Simulation summary

formula & symmetry & case & method & remark & result \\
\hline
monoclinic HfO2 & P21/c & interstitial Rh, charge -1, atom: Rh with 4 O at 2.02 to 2.50 Å and 5 Hf at 2.55 to 2.83 Å, part of the defect & PBEsol ΔSCF on r²SCAN geometries & such values missed their lab check, which had only other elements & Rh 3d core-level binding energy shift relative to substitutional Rh on the Hf site in charge state -1 -3.14 eV \\
HfZrO4 & Pc & Rh on Hf's site, polar orthorhombic phase, Hf and Zr in alternate (001) planes, charge -3, atom: Rh with 4 O at 2.00 to 2.08 Å and 2 Zr at 2.74 to 2.85 Å, part of the defect & r²SCAN ΔSCF & such values missed their lab check, which had only other elements & Rh 3d core-level binding energy shift relative to substitutional Rh on the Hf site in charge state -1 -2.46 eV; initial-state contribution to the Rh 3d core-level shift relative to substitutional Rh on the Hf site in charge state -1 -2.25 eV; final-state component of the Rh 3d CLS (vs. Rh_Hf with q = -1) -0.21 eV \\